Calculated properties

Q: What does DFT (PBEsol) give for bismuth incorporated on the tin sublattice in zinc-blende CSn (on 1 of 16 sublattice sites)?
A: The substitutional energy is 2.49 eV.